Simulation summary

* surface reaction CCHC(C)CHO* + O* ⟶ CCHC(C)CO* + OH* on the Ru(10-11) slab: rev-vdW-DF2 (remark: this method missed its lab check) ΔE‡ from the separately adsorbed reactants 1.58 eV
* the reaction CH2C(O)CHC(CH2)O* + O* → CH2C(O)CHC(CH)O* + OH* on Mo(111): RPBE//rev-vdW-DF2 ΔE‡ from the separately adsorbed reactants 1.28 eV